Q: What does r2SCAN+rVV10 give for the ligand transfer F* + BCl3 → Cl* + BFCl2, which hands Cl to a top La atom (originally bonded to 9 F) on LaF₃(0001) (in-plane supercell area: 1.33 nm2)?
A: The bond length of the newly formed Cl–La bond in the product state is 2.92 angstrom.